DFT results

r2SCAN run on MgReO4 [P2/c, #13] finished: formation energy per atom = -2.1 eV atom⁻¹
PBE run on CeIn4 [Imma, #74] finished: formation energy per atom = -0.3 eV atom⁻¹